When TaSi₅C₆ in No. 156 is calculated with hybrid DFT (HSE06), the calculated electronic band gap is 0.00 eV.
We ran GW (G0W0 from r2SCAN) on CaZn₃Te₄ in No. 115 and found that its calculated electronic band gap is 2.34 eV.
When Sn₂MoS₃Te₃ in No. 156 is calculated with hybrid DFT (HSE06), the calculated electronic band gap is 0.00 eV.
We ran GW (G0W0 from r2SCAN) on CsZnAs in No. 63 and found that its calculated electronic band gap is 1.10 eV.
When MoPt2Cu in P4/mmm is calculated with TPSS, the calculated electronic band gap is 0.00 eV.
We ran DFT (LDA) on Au₂CdSnS₄ in No. 121 and found that its calculated electronic band gap is 0.00 eV.
When InGaBP₃ in No. 186 is calculated with hybrid DFT (HSE06), the calculated electronic band gap is 0.70 eV.
We ran hybrid DFT (HSE06) on sodium metagallate in No. 122 (-2% biaxial strain in the (100) plane) and found that its calculated electronic band gap is 4.57 eV.
When Ga5NAs4 in I-4 is calculated with HISS, the calculated electronic band gap is 1.78 eV.
We ran hybrid DFT (HSE06) on Ba₂SrSc₄O₉ in No. 166 and found that its calculated electronic band gap is 4.98 eV.
We ran WC on Ga3BN3P in P3m1 and found that its calculated electronic band gap is 0.36 eV.
When Co₄HfNbSi₄ in No. 65 is calculated with DFT (PBEsol), the calculated electronic band gap is 0.00 eV.
When Ca₄Si₂Se₇S in No. 6 (-0.8% biaxial strain in the (100) plane) is calculated with DFT (r2SCAN), the calculated electronic band gap is 2.83 eV.
When Y4Ru3In in P4/mmm is calculated with hybrid DFT (HSE06), the calculated electronic band gap is 0.00 eV.
We ran hybrid DFT (HSE06) on In₃GaP₃As in No. 25 and found that its calculated electronic band gap is 1.17 eV.
When Ta₇Al in No. 65 is calculated with BLYP, the calculated electronic band gap is 0.00 eV.
When LaTiP₂ in No. 166 (on the lattice of LaScP2) is calculated with hybrid DFT (HSE06), the calculated electronic band gap is 0.00 eV.
When In₂GaAl₂P₃Sb₂ in No. 8 is calculated with hybrid DFT (HSE06), the calculated electronic band gap is 1.00 eV.
We ran hybrid DFT (HSE06) on HfZrPt2Ga4 in Amm2 (at 16 GPa) and found that its calculated electronic band gap is 0.00 eV.
We ran DD-RSH-CAM on Na₂Bi₂O₂SSe in No. 99 (+0.75% uniaxial strain along [001]) and found that its calculated electronic band gap is 1.93 eV.
We ran hybrid DFT (HSE06) on GaAlNSb in P-4m2 and found that its calculated electronic band gap is 0.00 eV.
When Ti₆Nb₂VZn₃ in No. 65 (-1.2% biaxial strain in the (001) plane) is calculated with HISS, the calculated electronic band gap is 0.00 eV.
When Ga2AlP2As in P-3m1 (at 6 GPa) is calculated with hybrid DFT (HSE06), the calculated electronic band gap is 0.00 eV.
We ran DFT (PBEsol) on CaZrGeO₅ in No. 15 and found that its calculated electronic band gap is 3.78 eV.
When CdBeSSe in No. 156 is calculated with AK13, the calculated electronic band gap is 2.26 eV.
We ran N12-SX on Be₂PAt in No. 122 and found that its calculated electronic band gap is 2.17 eV.
When Mn₂CoAl in No. 216 (+3% biaxial strain in the (110) plane) is calculated with PBEsol+DMFT, the calculated electronic band gap is 0.00 eV.
We ran hybrid DFT (HSE06) on MgScCu in No. 189 and found that its calculated electronic band gap is 0.00 eV.
We ran WC on Cs₂SrPbCl₆ in No. 225 and found that its calculated electronic band gap is 4.16 eV.
When LaInGaAl₂ in No. 63 is calculated with hybrid DFT (HSE06), the calculated electronic band gap is 0.00 eV.
When AlGaAsSb in No. 9 is calculated with hybrid DFT (HSE06), the calculated electronic band gap is 1.62 eV.
We ran hybrid DFT (HSE06) on zinc blende beryllium selenide and found that its calculated electronic band gap is 3.52 eV. Experimentally, it has a band gap of 4.2 eV.